| Crystal | Symmetry | Theory | Result |
|---|---|---|---|
| KGdP4O12 | P21/c | r²SCAN | Gd quadrupolar coupling constant C_Q (absolute value) 306 MHz; highest-frequency Gd NQR line 175 MHz |
| MgZnTi2O6 | R3, #146 | r²SCAN | Zn quadrupolar coupling constant C_Q (absolute value) 6.87 MHz; highest-frequency Zn NQR line 2.06 MHz |
| BaLaCu10 | Pmmm | r²SCAN | La quadrupolar coupling constant C_Q (absolute value) 64.4 MHz; highest-frequency La NQR line 13.8 MHz |
| Y3RuBi | P2_1/m, #11 | r2SCAN+rVV10 | Bi quadrupolar coupling constant C_Q (absolute value) 215 MHz; highest-frequency Bi NQR line 34.1 MHz |
| RuZn | P4/nmm, #129 | r²SCAN | Zn quadrupolar coupling constant C_Q (absolute value) 3.35 MHz; highest-frequency Zn NQR line 1.00 MHz |
| Cs2KNaSe2 | Ibam, #72 | r2SCAN+rVV10 | K quadrupolar coupling constant C_Q (absolute value) 2.12 MHz; highest-frequency K NQR line 1.06 MHz; electric field gradient (EFG) V_zz at sodium nuclei -0.23 ×10²¹ V/m²; asymmetry parameter of the electric field gradient at Na 0.71; Na quadrupolar coupling constant C_Q (absolute value) 0.588 MHz; highest-frequency Na NQR line 0.318 MHz |
| CaHf2ZrN4 | Imma, #74 | r²SCAN | Zr quadrupolar coupling constant C_Q (absolute value) 5.95 MHz; highest-frequency Zr NQR line 1.70 MHz |
| Rb2AsI5 | I4mm, #107 | r2SCAN+rVV10 | As quadrupolar coupling constant C_Q (absolute value) 39.4 MHz; highest-frequency As NQR line 19.7 MHz |
| Y2RhZn6 | P-3m1, #164 | r²SCAN | Zn quadrupolar coupling constant C_Q (absolute value) 9.50 MHz; highest-frequency Zn NQR line 2.84 MHz |
| CoNi2Al3 | P4/mmm, #123 | r²SCAN | Ni quadrupolar coupling constant C_Q (absolute value) 0.908 MHz; highest-frequency Ni NQR line 0.454 MHz |
| BiCrF5 | C2/c, #15 | r2SCAN+U | Cr quadrupolar coupling constant C_Q (absolute value) 15.5 MHz; highest-frequency Cr NQR line 7.80 MHz |
| K2CuP2O7 | P-42_1m, #113 | r2SCAN+U | Cu quadrupolar coupling constant C_Q (absolute value) 95.7 MHz; highest-frequency Cu NQR line 47.9 MHz; electric field gradient (EFG) V_zz at phosphorus nuclei 6.21 ×10²¹ V/m²; asymmetry parameter of the electric field gradient at P 0.45 |
| CaZnGa | P6_3/mmc, #194 | r²SCAN | Zn quadrupolar coupling constant C_Q (absolute value) 24.8 MHz; highest-frequency Zn NQR line 7.45 MHz; electric field gradient (EFG) V_zz at gallium nuclei 11.6 ×10²¹ V/m²; asymmetry parameter of the electric field gradient at Ga 0.00; Ga quadrupolar coupling constant C_Q (absolute value) 47.8 MHz; highest-frequency Ga NQR line 23.9 MHz |
| HfGeCl6 | P-31c, #163 | r2SCAN+rVV10 | Ge quadrupolar coupling constant C_Q (absolute value) 1.93 MHz; highest-frequency Ge NQR line 0.322 MHz; electric field gradient (EFG) V_zz at chlorine nuclei -7.29 ×10²¹ V/m²; asymmetry parameter of the electric field gradient at Cl 0.48; Cl quadrupolar coupling constant C_Q (absolute value) 14.4 MHz; highest-frequency Cl NQR line 7.48 MHz |
| Hf2TiCu2Zn5 | P4/mbm, #127 | r²SCAN | Ti quadrupolar coupling constant C_Q (absolute value) 5.71 MHz; highest-frequency Ti NQR line 1.22 MHz; electric field gradient (EFG) V_zz at copper nuclei -4.19 ×10²¹ V/m²; asymmetry parameter of the electric field gradient at Cu 0.65; Cu quadrupolar coupling constant C_Q (absolute value) 22.3 MHz; highest-frequency Cu NQR line 11.9 MHz |
| ZrRuZn2 | Pmmn, #59 | r²SCAN | Ru quadrupolar coupling constant C_Q (absolute value) 64.8 MHz; highest-frequency Ru NQR line 19.4 MHz; electric field gradient (EFG) V_zz at zinc nuclei -2.87 ×10²¹ V/m²; asymmetry parameter of the electric field gradient at Zn 0.76; Zn quadrupolar coupling constant C_Q (absolute value) 8.47 MHz; highest-frequency Zn NQR line 2.33 MHz |
| CsZnBe3F9 | P-6c2 | r²SCAN | Zn quadrupolar coupling constant C_Q (absolute value) 2.76 MHz; highest-frequency Zn NQR line 0.828 MHz; electric field gradient (EFG) V_zz at beryllium nuclei 0.24 ×10²¹ V/m²; asymmetry parameter of the electric field gradient at Be 0.60; Be quadrupolar coupling constant C_Q (absolute value) 0.301 MHz; highest-frequency Be NQR line 0.159 MHz |
| MoSe4Br | P-1, #2 | r2SCAN+rVV10 | Br quadrupolar coupling constant C_Q (absolute value) 214 MHz; highest-frequency Br NQR line 109 MHz |
| Pd2CuZn | P4/mmm, #123 | r²SCAN | Cu quadrupolar coupling constant C_Q (absolute value) 2.67 MHz; highest-frequency Cu NQR line 1.34 MHz; electric field gradient (EFG) V_zz at zinc nuclei 0.41 ×10²¹ V/m²; asymmetry parameter of the electric field gradient at Zn 0.00; Zn quadrupolar coupling constant C_Q (absolute value) 1.20 MHz; highest-frequency Zn NQR line 0.359 MHz |
| TiNiRhGe | I-4m2, #119 | r²SCAN | Ni quadrupolar coupling constant C_Q (absolute value) 9.02 MHz; highest-frequency Ni NQR line 4.51 MHz; electric field gradient (EFG) V_zz at rhodium nuclei -1.50 ×10²¹ V/m²; asymmetry parameter of the electric field gradient at Rh 0.00; electric field gradient (EFG) V_zz at germanium nuclei 6.65 ×10²¹ V/m²; asymmetry parameter of the electric field gradient at Ge 0.00 |
| C8H10Cl2N6Zn | C2/c | r2SCAN+rVV10 | Cl quadrupolar coupling constant C_Q (absolute value) 21.7 MHz; highest-frequency Cl NQR line 10.9 MHz |
| K2ZrTeSe2 | Cmcm | r2SCAN+rVV10 | Zr quadrupolar coupling constant C_Q (absolute value) 24.1 MHz; highest-frequency Zr NQR line 6.90 MHz; electric field gradient (EFG) V_zz at tellurium nuclei -3.02 ×10²¹ V/m²; asymmetry parameter of the electric field gradient at Te 0.61; electric field gradient (EFG) V_zz at selenium nuclei -0.77 ×10²¹ V/m²; asymmetry parameter of the electric field gradient at Se 0.79 |
| MgGa2Al6 | C2/m, #12 | r²SCAN | Ga quadrupolar coupling constant C_Q (absolute value) 9.25 MHz; highest-frequency Ga NQR line 4.62 MHz |
| NbMnPd4 | C2/m, #12 | r²SCAN | Mn quadrupolar coupling constant C_Q (absolute value) 18.1 MHz; highest-frequency Mn NQR line 4.96 MHz |
| Zn(NO3)2 | Pa-3, #205 | r²SCAN | N quadrupolar coupling constant C_Q (absolute value) 0.408 MHz; highest-frequency N NQR line 0.306 MHz; electric field gradient (EFG) V_zz at oxygen nuclei 21.6 ×10²¹ V/m²; asymmetry parameter of the electric field gradient at O 0.63; O quadrupolar coupling constant C_Q (absolute value) 13.4 MHz; highest-frequency O NQR line 3.76 MHz |
| Na2Ga2GeS6 | Fdd2, #43 | r²SCAN | Ga quadrupolar coupling constant C_Q (absolute value) 14.1 MHz; highest-frequency Ga NQR line 7.51 MHz; electric field gradient (EFG) V_zz at germanium nuclei -1.40 ×10²¹ V/m²; asymmetry parameter of the electric field gradient at Ge 0.22; Ge quadrupolar coupling constant C_Q (absolute value) 6.63 MHz; highest-frequency Ge NQR line 1.10 MHz |
| MnCu4Al | Cmmm, #65 | r²SCAN | Al quadrupolar coupling constant C_Q (absolute value) 0.820 MHz; highest-frequency Al NQR line 0.221 MHz |
| Na2ZnSiTe4 | I-42m, #121 | r2SCAN+rVV10 | Zn quadrupolar coupling constant C_Q (absolute value) 2.52 MHz; highest-frequency Zn NQR line 0.757 MHz; electric field gradient (EFG) V_zz at silicon nuclei -0.153 ×10²¹ V/m²; asymmetry parameter of the electric field gradient at Si 0.00; electric field gradient (EFG) V_zz at tellurium nuclei 42.1 ×10²¹ V/m²; asymmetry parameter of the electric field gradient at Te 0.57 |
| C5H4BrCl2CuN | C2/c, #15 | r2SCAN+rVV10 | Cu quadrupolar coupling constant C_Q (absolute value) 71.8 MHz; highest-frequency Cu NQR line 35.9 MHz; electric field gradient (EFG) V_zz at bromine nuclei 76.0 ×10²¹ V/m²; asymmetry parameter of the electric field gradient at Br 0.12; Br quadrupolar coupling constant C_Q (absolute value) 567 MHz; highest-frequency Br NQR line 284 MHz |
| BaAg2GeTeSe3 | P1, #1 | r2SCAN+rVV10 | Ge quadrupolar coupling constant C_Q (absolute value) 6.20 MHz; highest-frequency Ge NQR line 0.982 MHz; electric field gradient (EFG) V_zz at tellurium nuclei 44.6 ×10²¹ V/m²; asymmetry parameter of the electric field gradient at Te 0.70 |
| CsNaSnBr6 | P312, #149 | r2SCAN+rVV10 | Br quadrupolar coupling constant C_Q (absolute value) 290 MHz; highest-frequency Br NQR line 145 MHz |
| CaZn6Ga2 | P4/mmm, #123 | r²SCAN | Ga quadrupolar coupling constant C_Q (absolute value) 12.7 MHz; highest-frequency Ga NQR line 6.33 MHz |